Simulation summary

| Compound | Symmetry | Method | Remark | B/G | Longitudinal sound velocity vL [km/s] | Shear wave velocity [km/s] | Debye velocity [km/s] | Characteristic Debye temperature Θ [K] | Amorphous limit of the lattice thermal conductivity [W/(m K)] |
|---|---|---|---|---|---|---|---|---|---|
| Al₃Ca₂Ge | R3̄m, rhombohedral | r2SCAN | metallic, and in good metals electrons carry most of the heat | 1.35 | 6.27 | 3.82 | 4.22 | 458 | 1.0 |